{"formula": "HfScP2", "sg": "I41/amd, #141", "xc": "PET-OMat-S (machine-learned potential)", "G_VRH [GPa]": 75.23, "E_VRH [GPa]": 186.5, "C11 [GPa]": 291.2, "C12 [GPa]": 35.94, "C13 [GPa]": 35.25, "C33 [GPa]": 277.9}
{"formula": "ordered GaTe0.5S0.5", "sg": "Cm, #8", "case": "neutral tellurium on the sulfur site (Te_{S}) (site 3 of 3), 36-atom cell, μi = μi(pure element)", "xc": "rVV10", "formation energy E_f [eV]": 0.87}
{"formula": "ZnAuPdSc", "sg": "F-43m, #216", "case": "neutral gold on the palladium site (Au_{Pd}), 32 atoms/cell", "xc": "v2-sregTM", "density of states within about 0.4 eV of the Fermi energy [states/eV per atom]": 0.480}
{"formula": "InCaF6", "sg": "Fm-3m, #225", "case": "(0 0 1)-oriented surface, 8.6 Å thick film", "xc": "r²SCAN+D3(BJ)", "γ_surf [J/m^2]": 0.33}
{"formula": "AlIn4BP4As2", "sg": "P1, #1", "xc": "DFT-r2SCAN", "average volume per atom [Å3/atom]": 22.7}
{"formula": "PtZrS3Se", "sg": "P3m1, #156", "case": "neutral zirconium on the platinum site (Zr_{Pt}), 24 atoms/cell", "xc": "r²SCAN+D3(BJ)", "computed maximum bandgap in the neighbourhood of the Fermi energy [eV]": 0.589, "computed E_gap (HOMO-LUMO) [eV]": 0.589}
{"formula": "Y8As3PS3", "sg": "R-3m", "case": "neutral P interstitial, 30-atom cell", "xc": "DFT-PBEsol", "density of states within about 0.4 eV of the Fermi energy [states/eV per atom]": 0.325}
{"formula": "RhCoW2", "sg": "P1, #1", "xc": "r²SCAN+rVV10", "computed band-gap energy [eV]": 0.00}
{"formula": "LaBiO3", "sg": "R3c, #161", "xc": "WC", "remark": "doubtful: it includes the strain energy of another functional's geometry", "formation enthalpy [eV atom⁻¹]": -2.30}
{"formula": "Bi2Pd4InSb", "sg": "Imm2, #44", "xc": "DFT-PBEsol", "density of states within about 0.4 eV of the Fermi energy [states/eV per atom]": 0.486, "G_VRH [GPa]": 26.41, "E_VRH [GPa]": 73.39, "highest Gamma-point phonon wavenumber of the calculated cell [cm-1]": 198.7, "formation energy referenced to the Imm2 phases of InPd4Sb3 and InPd4Bi3 [meV atom⁻¹]": 2.790, "VRH Poisson's ratio": 0.389}
{"formula": "Zr3HfO", "sg": "R-3m, #166", "case": "chlorine-for-oxygen substitution (Cl_{O}), on 1 of 7 sublattice sites", "xc": "HSE12", "density of states within about 0.4 eV of the Fermi energy [states/eV per atom]": 0.462}
{"formula": "CdGa2SiO6", "sg": "P-3m1", "xc": "N12-SX", "computed maximum bandgap in the neighbourhood of the Fermi energy [eV]": 2.346, "computed E_gap (HOMO-LUMO) [eV]": 2.346}
{"formula": "scheelite-type CaMoO4", "sg": "I41/a", "case": "V substituting for Ca, 1 in 8", "xc": "DFT-PBEsol", "remark": "doubtful: two programs disagree under PBEsol", "highest spin moment of any atom [Bohr magnetons]": 1.939}
{"formula": "GaIn2P3", "sg": "R3, #146", "case": "silicon-for-indium substitution (Si_{In}) (site 2 of 2), on 1 of 16 sublattice sites", "xc": "DFT-HSE06", "remark": "doubtful", "substitutional energy [eV]": 1.39}
{"formula": "Bi2Ni3Se2", "sg": "I213, #199", "case": "phosphorus-for-selenium substitution (P_{Se}), on 1 of 8 sublattice sites", "xc": "SevenNet-l3i5 (machine-learned potential)", "substitutional energy [eV]": -0.19}
{"formula": "BiHg3AgO6", "sg": "R-3c, #167", "xc": "DFT-r2SCAN", "remark": "doubtful: the cell is unstable against strain in DFT", "C44 [GPa]": 19.94, "VRH Poisson's ratio": 0.335, "speed of sound (longitudinal, polycrystalline) [km s⁻¹]": 2.948, "transverse sound velocity vt of the polycrystalline aggregate [km s⁻¹]": 1.467, "Debye temperature from elastic wave velocities [K]": 193.9}
{"formula": "CoNi3", "sg": "R-3m", "case": "(10-10) surface, 5.6 Å film", "xc": "DFT-PBEsol", "γ_surf [J/m^2]": 2.77}
{"formula": "Cd2Si2PAs3", "sg": "C2", "xc": "rSCAN", "computed band-gap energy [eV]": 1.34}
{"formula": "Cr3Ti2Zr2N7", "sg": "R3m, #160", "case": "carbon-for-nitrogen substitution (C_{N}) (site 1 of 7), 4.76% C doping", "xc": "DFT-PBEsol", "density of states within about 0.4 eV of the Fermi energy [states/eV per atom]": 0.445, "spin polarization P close to the Fermi level [%]": 16.08, "total spin moment per cell [Bohr magnetons]": 19.4, "highest spin moment of any atom [Bohr magnetons]": 2.171}
{"formula": "SnZnRh4Sc2", "sg": "R-3m, #166", "case": "(10-10)-oriented surface, 5.1 Å thick film", "xc": "DFT-HSE06", "computed band-gap energy [eV]": 0.00}
{"formula": "Pt10AlTiP2", "sg": "I4/mmm, #139", "xc": "revTPSS", "remark": "doubtful: it includes the strain energy of another functional's geometry", "formation enthalpy [eV atom⁻¹]": -0.63}
{"formula": "LaSrAsSe", "sg": "R3m, #160", "case": "phosphorus-for-selenium substitution (P_{Se}), on 1 of 7 sublattice sites", "xc": "PET-OMat-S (machine-learned potential)", "substitutional energy [eV]": 2.12}
{"formula": "ordered Sr0.5Ca1.5Zn", "sg": "P4mm, #99", "case": "copper-for-zinc substitution (Cu_{Zn}) (next to 4 Ca and 4 Sr), on 1 of 8 sublattice sites", "xc": "OFR2", "remark": "doubtful: it includes the strain energy of another functional's geometry", "substitutional energy [eV]": 0.53}
{"formula": "TiPd5Sb", "sg": "P4/mmm", "case": "neutral Pd vacancy (10-fold site), 28-atom cell", "xc": "r²SCAN+D3(BJ)", "density of states within about 0.4 eV of the Fermi energy [states/eV per atom]": 0.554}
{"formula": "Co2V2O7 (cobalt pyrovanadate)", "sg": "C2/m, #12", "case": "(1 1 0)-oriented surface, 9.8 Å thick film", "xc": "HSEsol", "electron affinity χ [eV]": 4.61}
{"formula": "AuSc3O6", "sg": "P-1, #2", "case": "(1 0 0)-oriented surface, 9.6 Å thick film", "xc": "DFT-HSE06", "average distance from each atom to its closest neighbor [Å]": 1.988, "film thickness (nucleus to nucleus) [Å]": 9.065, "min. internuclear distance [Å]": 1.893}
{"formula": "ordered NbSe0.25S1.75", "sg": "P3m1, #156", "xc": "DFT (LDA)", "computed band-gap energy [eV]": 0.00}
{"formula": "Hf2PdAu3", "sg": "P4mm", "case": "Ti substituting for Hf (next to 9 Au and 1 Pd), 1 in 8", "xc": "DFT-HSE06", "density of states within about 0.4 eV of the Fermi energy [states/eV per atom]": 0.224}
{"formula": "ordered In0.5Ga0.5S0.5Se0.5", "sg": "C2/m, #12", "case": "neutral interstitial oxygen atom (O_{i}), 24-atom cell, μi = μi(pure element)", "xc": "DFT (LDA)", "remark": "doubtful: it includes the strain energy of another functional's geometry", "formation energy E_f [eV]": -1.79}
{"formula": "Pd12Ag3Cu", "sg": "P4/mmm", "case": "neutral Pd vacancy (site 2 of 5), 32-atom cell", "xc": "DFT-r2SCAN", "average displacement of first-nearest-neighbor atoms away from the defect site [Å]": -0.019, "maximum host-atom displacement Δr_max [Å]": 0.030}
{"formula": "CdRb2FCl3", "sg": "Immm, #71", "case": "sodium-for-rubidium substitution (Na_{Rb}), on 1 of 10 sublattice sites", "xc": "GW (G0W0 from r²SCAN)", "computed maximum bandgap in the neighbourhood of the Fermi energy [eV]": 6.163, "computed E_gap (HOMO-LUMO) [eV]": 6.163}
{"formula": "V2MgSr3O9", "sg": "P-3m1, #164", "xc": "DFT-r2SCAN", "lattice parameter a [Å]": 5.466, "unit-cell parameter c [Å]": 6.717}